| Formula | Case | Functional | Remark | Shortest bond length Co-Co [Å] | Longest bond length Co-Co [Å] | Bond length Co-Al (to the adsorbate) [Å] |
|---|---|---|---|---|---|---|
| clean Co(0001) surface | surface Co atom (bonded to 9 Co, and to Al of the adsorbate; 0.1 Å above the adsorbate-free surface's top heavy atom; one of 2 alike) beside intact adsorbed AlEt3, coverage 1.19 per nm² | r2SCAN+rVV10 | partly dissociated, with a bond stretched by over 18%; at best metastable, as a reacted form is lower | 2.45 | 2.54 | 2.50 |